According to PBE, tetragonal Sc<sub>2</sub>LaS<sub>4</sub>Cl (#123) has an E<sub>f</sub> of -1.98 eV/atom.
According to PBEsol, tetragonal Hf<sub>2</sub>ZrPb<sub>3</sub>O<sub>9</sub> (#99) has an E<sub>f</sub> of -2.55 eV/atom.
According to PBE, GeZn2PSb (P4mm) has an E<sub>f</sub> of 0.19 eV/atom.
At the PBEsol level, monoclinic Cd<sub>2</sub>STe (#12) shows an E<sub>f</sub> of -0.36 eV/atom.
According to optB88-vdW, monoclinic BiSbSeTe<sub>2</sub> (#8) (remark: doubtful: it includes the strain energy of another functional's geometry) has an E<sub>f</sub> of -0.20 eV/atom.
At the WC level, monoclinic Al<sub>3</sub>AgCo<sub>2</sub> (#8) (remark: doubtful: it includes the strain energy of another functional's geometry) shows an E<sub>f</sub> of -0.24 eV/atom.
At the PBE level, monoclinic AlIn<sub>2</sub>N<sub>3</sub> (#12) shows an E<sub>f</sub> of 0.01 eV/atom.
According to LDA, RbTaO3 (Amm2) has an E<sub>f</sub> of -2.95 eV/atom.
According to PBE+D3(BJ), rhombohedral CdPbSeTe (#160) has an E<sub>f</sub> of -0.18 eV/atom.
According to SevenNet-l3i5 (machine-learned potential), monoclinic SnSi<sub>2</sub>O<sub>6</sub> (#5) has an E<sub>f</sub> of -2.29 eV/atom.
At the PBEsol level, monoclinic Zn<sub>2</sub>Hg<sub>3</sub>S<sub>3</sub>Se<sub>2</sub> (#8) shows an E<sub>f</sub> of -0.40 eV/atom.
At the PBEsol level, trigonal BiAuTe<sub>2</sub> (#156) shows an E<sub>f</sub> of 0.07 eV/atom.
At the PBE level, orthorhombic VGaO<sub>4</sub> (#65) shows an E<sub>f</sub> of -1.99 eV/atom.
At the PET-OMat-S (machine-learned potential) level, hexagonal Ru<sub>3</sub>Mo (#194) shows an E<sub>f</sub> of -0.06 eV/atom.
According to PET-OMat-S (machine-learned potential), trigonal Cu<sub>2</sub>SbBr (#156) has an E<sub>f</sub> of -0.03 eV/atom.
According to r²SCAN, S3 Se1 V1 W1 (P3m1) (remark: doubtful: it includes the strain energy of another functional's geometry) has an E<sub>f</sub> of -0.90 eV/atom.
According to LDA, GeSb2Se2Te2 (R-3m) has an E<sub>f</sub> of -0.09 eV/atom.
At the r²SCAN level, SnGeSe2 (Pmn21) (remark: doubtful: it includes the strain energy of another functional's geometry) shows an E<sub>f</sub> of -0.30 eV/atom.
At the MACE-MPA-0 (machine-learned potential) level, orthorhombic Al<sub>4</sub>B<sub>4</sub>N<sub>7</sub>P (#25) (remark: doubtful: it includes the strain energy of another functional's geometry) shows an E<sub>f</sub> of -0.60 eV/atom.
At the PBE+D3(BJ) level, monoclinic PtZrSe<sub>4</sub> (#10) shows an E<sub>f</sub> of -0.76 eV/atom.
At the PBEsol level, tetragonal SrNa<sub>2</sub>GeS<sub>4</sub> (#121) shows an E<sub>f</sub> of -1.17 eV/atom.
According to RPBE, rhombohedral Sn<sub>2</sub>Cu<sub>3</sub>Co<sub>3</sub> (#160) (remark: doubtful: it includes the strain energy of another functional's geometry) has an E<sub>f</sub> of 0.36 eV/atom.
According to r²SCAN, monoclinic Nb<sub>2</sub>VHfN<sub>4</sub> (#10) (remark: doubtful: it includes the strain energy of another functional's geometry) has an E<sub>f</sub> of -1.35 eV/atom.
At the PET-OMat-S (machine-learned potential) level, hexagonal NiCoPd<sub>2</sub>Ge<sub>2</sub> (#187) shows an E<sub>f</sub> of -0.29 eV/atom.
According to PBEsol, trigonal Pb<sub>6</sub>S<sub>5</sub>Se (#164) has an E<sub>f</sub> of -0.56 eV/atom.
At the r²SCAN level, 2H-SiGe shows an E<sub>f</sub> of 0.04 eV/atom.
According to LDA, rhombohedral SnSi<sub>4</sub>C<sub>5</sub> (#160) has an E<sub>f</sub> of 0.05 eV/atom.
According to SCAN, trigonal AlInPAs (#156) (remark: doubtful: it includes the strain energy of another functional's geometry) has an E<sub>f</sub> of -0.45 eV/atom.
At the WC level, orthorhombic Ta<sub>2</sub>O<sub>5</sub> (#55) (remark: doubtful: it includes the strain energy of another functional's geometry) shows an E<sub>f</sub> of -2.77 eV/atom. When Ta2O5 (β) is measured, the formation enthalpy is -489 kcal/mol (powder, 298.15 K, combustion bomb calorimetry).
At the PBE level, MgZn2O3 (P63mc) shows an E<sub>f</sub> of -1.85 eV/atom.
According to PET-MAD-S 1.6 (machine-learned potential), GeBi4Te7 (P-3m1) (remark: doubtful: it includes the strain energy of another functional's geometry) has an E<sub>f</sub> of -0.23 eV/atom. Measurements on it find a formation enthalpy of -231.7 kJ/mol (298 K, EMF).
At the PET-OMat-S (machine-learned potential) level, hexagonal InBGe (#194) shows an E<sub>f</sub> of 0.42 eV/atom.